With LAK on r2SCAN geometries, we obtain for an In atom (bonded to 5 O; 3.57 Å from the defect) at an O vacancy holding one H (charge +1; as H on metal; the missing O was bonded to 2 In and 1 Ga; nearest metals Ga at 2.0 Å, In at 2.1 Å, In at 2.2 Å, In at 3.4 Å and In at 3.6 Å) in a-InGaO (In:Ga = 2:1) (remark: such values missed their lab check, which had only other elements; a learned potential made the glass; includes a lasting rearrangement of the glass) a quadrupole coupling C_Q of ¹¹⁵In of -270 MHz.

Calculations on solid C12H37B2N5Si2 (SMILES CN(C)B(N[Si](C)(C)C)N(B(N(C)C)N(C)C)[Si](C)(C)C) (crystalline molecular solid, P21/c symmetry, primitive-cell Z = 4) with rev-vdW-DF2 yield a mean B-N bond length of 1.453 Å, a mean Si-N bond length of 1.757 Å, a mean Si-C bond length of 1.885 Å, a shortest intermolecular H-H contact of 2.23 Å, a shortest intermolecular C-H contact of 2.84 Å and a shortest intermolecular N-H contact of 2.75 Å.

Calculations on the complex formed by a Si atom occupying a Hf lattice site and interstitial O (Si(Hf)–Oᵢ) in HfZrO₄ [Pc, monoclinic] (polar orthorhombic phase, Hf and Zr in alternate (001) planes, charge -1, spin 1/2, about C1 symmetry, nucleus: Zr with 8 O at 2.13 to 2.45 Å, 2.29 Å from the atom with the most spin) with DD-PBE0 on HSE06 geometries (remark: this charge is never the stable one; the isotropic part is numerically unsure by about 3 MHz; the isotropic part lacks core polarization) yield an isotropic ⁹¹Zr hyperfine coupling a of 9.97 MHz.

With r2SCAN+rVV10, we obtain for the reaction C-C + HBr → C-Br + H-C of one molecule with one C-C bond in a-C:H with 36 at.% H (modeled as C₉₆H₅₄) (scission of a representative 1.58 Å C–C bond, attacked end attached to 2 H and 2 C, leaving end to 1 H and 3 C at 101°, 106° and 113° relative to the scissile bond) (remark: not checked against measurements; the glass is a bond-switching model) an energy of the molecule beside the bond before it reacts (relative to the free gas and the empty glass) of 0.77 eV.